Compound  Space group  Theory  Result
orthorhombic NiCu  Pnma  r2SCAN  NN Ni–Ni separation 2.45 Å; NN Ni–Cu separation 2.47 Å
orthorhombic Y$_4$GaSn$_3$  Pmm2  r2SCAN  NN Ga–Sn separation 2.82 Å; NN Sn–Sn separation 2.97 Å; NN Y–Ga separation 3.03 Å; NN Y–Sn separation 3.09 Å
rhombohedral Y$_2$PTe  R3m  r2SCAN+rVV10  NN Y–P separation 2.77 Å; NN Y–Te separation 3.14 Å
orthorhombic Cs$_5$Br$_4$Cl  Immm  r2SCAN+rVV10  NN Cs–Cl separation 3.48 Å; NN Cs–Br separation 3.58 Å
monoclinic MgZr$_4$Co$_2$In$_4$  P2/m  r2SCAN  NN Co–Co separation 2.58 Å; NN Zr–Co separation 2.58 Å; NN Co–In separation 2.80 Å; NN Mg–In separation 2.87 Å
trigonal PuAgZnAs$_2$  P3m1  r2SCAN  NN Ag–As separation 2.62 Å; NN Zn–As separation 2.62 Å; NN Pu–As separation 2.93 Å
cubic Ni$_3$Al$_7$  Im$\bar{3}$m  r2SCAN  NN Ni–Al separation 2.43 Å
orthorhombic Dy$_2$Pt$_7$In$_{16}$  Cmmm  r2SCAN  NN Pt–In separation 2.73 Å; NN Dy–Pt separation 3.17 Å
ZrTi2Te  Cmcm  r2SCAN  NN Ti–Te separation 2.75 Å; NN Zr–Te separation 2.91 Å
orthorhombic Y$_{11}$Fe$_4$Ga$_9$  Cmmm  r2SCAN  NN Fe–Ga separation 2.79 Å; NN Y–Fe separation 2.79 Å; NN Y–Ga separation 3.03 Å
trigonal U$_2$H$_2$Br$_3$Cl  P3m1  r2SCAN+rVV10  NN U–H separation 2.28 Å; NN U–Cl separation 2.89 Å; NN H–Br separation 3.01 Å; NN U–Br separation 3.01 Å
tetragonal Zn$_3$MnO$_4$  I$\bar{4}$2m  r2SCAN+U  NN Zn–O separation 1.97 Å; NN Mn–O separation 2.05 Å
tetragonal ScMg$_2$Cu  I4/mmm  r2SCAN  NN Sc–Cu separation 2.71 Å; NN Mg–Cu separation 2.76 Å; NN Mg–Mg separation 3.16 Å
orthorhombic Ca$_3$Pd$_2$In$_9$  Immm  r2SCAN  NN In–In separation 2.86 Å; NN Pd–In separation 2.86 Å; NN Ca–Pd separation 3.22 Å; NN Ca–In separation 3.36 Å
Th2Ru2Tl  Cmmm  r2SCAN  NN Ru–Tl separation 2.78 Å; NN Th–Ru separation 2.79 Å
monoclinic Rb$_2$Li$_2$HfSe$_4$  C2/m  r2SCAN+rVV10  NN Li–Se separation 2.46 Å; NN Hf–Se separation 2.68 Å; NN Rb–Se separation 3.44 Å
triclinic C$_6$H$_{14}$ClEuN$_{10}$O$_7$  P$\bar{1}$  r2SCAN+rVV10  NN O–H separation 0.97 Å; NN N–H separation 1.01 Å; NN C–H separation 1.09 Å; NN C–O separation 1.25 Å; NN N–N separation 1.28 Å; NN C–N separation 1.33 Å
Cs2LiIr(CN)6  Fm-3m  r2SCAN  NN C–N separation 1.16 Å; NN Ir–C separation 2.01 Å; NN Li–N separation 2.19 Å; NN Cs–N separation 3.82 Å
Y3Au  Pnma  r2SCAN  NN Y–Au separation 2.92 Å
TiAuZn6  P4/mmm  r2SCAN  NN Au–Zn separation 2.70 Å; NN Ti–Zn separation 2.70 Å; NN Zn–Zn separation 2.70 Å
monoclinic Ca$_2$LaTaO$_6$  C2/m  r2SCAN  NN Ta–O separation 1.99 Å; NN Ca–O separation 2.34 Å; NN La–O separation 2.36 Å
tetragonal Rh$_2$VSn  I4/mmm  r2SCAN  NN Rh–Sn separation 2.73 Å; NN Rh–V separation 2.73 Å
Cr3NiB6  Amm2  r2SCAN  NN B–B separation 1.70 Å; NN Ni–B separation 2.10 Å; NN Cr–B separation 2.12 Å
tetragonal EuIrSi$_3$  I4mm  r2SCAN  NN Ir–Si separation 2.36 Å; NN Eu–Si separation 3.11 Å